First-principles data

r²SCAN run on LaBiIn₂O₆ (space group Imm2) (remark: doubtful) finished: mh* (harmonic average over directions) = 3.795 m_0
r²SCAN run on Mg₂HgZnTe₄ (space group R3m) finished: mh* (harmonic average over directions) = 0.243 m_0